Calculated properties

Formula, Space group, Case, Functional, Remark, Result
CuFe3O6, #148, -, r2SCAN meta-GGA, -, magnetic moment 0.3 μB/atom
K2PtBr6, #128, -, DFT (PBE), -, theoretical band gap 1.4 eV
Rb2NiO3, #12, -, r²SCAN+U, -, formation energy -1.2 eV/atom
NaLuO2, #141, -, "PBEsol, harmonic", -, "lowest optical phonon at Γ (negative if imaginary) by PBEsol 87 cm⁻¹; highest phonon at Γ without the LO shift by PBEsol 433 cm⁻¹; lowest phonon among the waves that double the cell (negative if imaginary) by PBEsol 71 cm⁻¹; most imaginary phonon (negative, or 0 if there is none) by PBEsol 0 cm⁻¹; top of the phonon spectrum by PBEsol 564 cm⁻¹; mean phonon frequency by PBEsol 285 cm⁻¹"
LaRhTl2, Cmcm, -, r2SCAN meta-GGA, -, formation energy -0.5 eV/atom
Mg2SnSiP4, #82, -, r²SCANh, -, theoretical band gap 2.4 eV
B2H6, P21/c, -, HSE06 hybrid DFT, -, theoretical least direct gap 6.96 eV
KYTe2, #166, -, DD-r²SCANH with spin-orbit coupling, -, excess of the least direct gap over the band gap by DD-r2SCANH 1.02 eV
SrCeF6, #38, -, r²SCAN+rVV10, -, formation energy -4.1 eV/atom
SrV2O6, #31, -, r²SCAN+rVV10, -, formation energy -2.8 eV/atom
Li2ScPd, #216, -, DFT (PBE), -, magnetic moment 0.0 μB/atom
AgAuSe2, P21/c, -, HSE06 hybrid DFT, -, volume 23 Å³/atom
RbPbF3, Pnma, -, HSE06 hybrid DFT, -, theoretical least direct gap 5.69 eV
LuBiF6, #31, -, r2SCAN meta-GGA, -, magnetic moment 0.0 μB/atom
BOF, #7, no spin, r²SCAN+rVV10, -, density 2.19 g/cm³; cohesive energy 6.07 eV/atom
ordered CaBr0.5Cl1.5, #24, -, r²SCAN+rVV10, -, formation energy -2.6 eV/atom
BaSrVO4, #63, -, r²SCAN+U, -, largest atomic moment 0.77 μB; magnetisation 0.00 T; lead of parallel spins over the best other order -57 meV per magnetic atom
OsZn, #166, -, r2SCAN meta-GGA, -, magnetic moment 0.0 μB/atom
CsMgFeS3, #63, -, r²SCAN+rVV10, -, magnetic moment 0.0 μB/atom
Sc5Mg3Ru2Cd2, #216, no spin, r2SCAN meta-GGA, -, volume 21 Å³/atom
NaCuO, #194, -, r2SCAN meta-GGA, -, formation energy -1.0 eV/atom
OsSbS, P21/c, -, DFT (PBE), -, volume 19 Å³/atom
RbCrMo2O8, P-3, -, r2SCAN meta-GGA, the magnetic order is undecided, magnetic moment 0.0 μB/atom
ReNCl2, Imm2, -, HSE06 hybrid DFT, -, theoretical least direct gap 2.25 eV